Computed values

r2SCAN+SOC predicts that CoNi2Ga [P4/mmm] has a net moment of 0.54 μB per atom.
DFT (PBEsol) gives intermetallic Ti₅Fe₄Ir [P4/mmm] a net moment of 0.06 μB per atom.